Compound	Space group	Case	Functional	Remark	Bulk modulus K [GPa]
rhombohedral ordered Mg₀.₅Cd₀.₅MnTe₂	#160	-	DFT-PBEsol	not the ground state	40
monoclinic C₁₈H₁₉F₂FeN₆O₃S₂	#9	-	rVV10	doubtful: the run may have ended in a false, metastable or unconverged electronic or spin state	18
KHgCl3	Pm-3m	-	DFT-HSE06	-	33
Ta2W3	I4/mmm	-	DFT-r2SCAN	-	271
rhombohedral F₆SnZn	#148	-	PET-MAD-S 1.6 (machine-learned potential)	-	28
rhombohedral Br₆CdSi	#148	-	WC	-	32
trigonal C₄GeNb₂Ti	#156	at the lattice parameters of Nb₂TiSiC₄	DFT-r2SCAN	-	212
Ag8Ga	I4/mmm	-	DFT-r2SCAN	-	102